DFT results

With HSE06, we obtain for GeAs₂S₂Te₂ [Cm] a calculated band gap of 0.35 eV.
With MACE-MPA-0 (machine-learned potential), we obtain for Na2TaNbO6 [P4/m] a bulk modulus of 132 GPa.
With PBEsol, we obtain for PtNiS₂ [Pmmm] (+1.5% equibiaxial strain in (001)) a longest distance from Ni to its first shell of neighbours of 2.171 Å and a strain normal to the (001) plane of -1.218 %.
Calculations on hexagonal FeTe (uniaxially strained by +1% along [0001], zero transverse strain) with LDA (remark: doubtful) yield an energy relative to the unstrained cell of 1.291 meV/atom and a uniaxial stress, positive in tension of 1.662 GPa.
Calculations on Ba₃Sn₂ [P4₃2₁2] (-0.5% [001] uniaxial strain) with PBE0@PBE yield a calculated smallest direct gap of 1.616 eV.
Calculations on Mo₄Nb₂N₃ [C2/m] with PBE yield a volume of 12.7 Å³ per atom.
Calculations on CuAu-ordered Al₀.₅Ga₀.₅N [P4̄m2] (+1% equibiaxial strain in (001)) with PBEsol yield a volume of 11.0 Å³ per atom.
With PBE, we obtain for Zr₂TiCrN₄ [P2/m] a volume of 10.7 Å³ per atom.
Experimentally, WSi2 (tetragonal MoSi2 type, I4/mmm) has a density of 9.88 g/cm³. With PBEsol, we obtain for WSi₂ [Fm3̄m] a density of 8.023 g/cm³, a mean distance to the nearest neighbour of 2.527 Å, a lattice constant a of 5.835 Å and a shortest distance from W to another atom of 2.527 Å.
Calculations on PbS₂ [I4/mcm] (-1% equibiaxial strain in (100)) with SevenNet-l3i5 (machine-learned potential) yield a volume of 24.1 Å³ per atom.
Calculations on Y3Au3Sb4 [I-43d] (+2.4% biaxial strain in the (001) plane, other dimensions held) with r2SCAN (remark: doubtful) yield an electron effective mass of 0.28 electron masses.
With PET-OMAD-S (machine-learned potential), we obtain for Sn₃S₂Se [Immm] (-3% equibiaxial strain in (100), other strain components zero) an energy relative to the unstrained cell of 18.56 meV/atom and a mean in-plane stress, positive in tension of -4.397 GPa.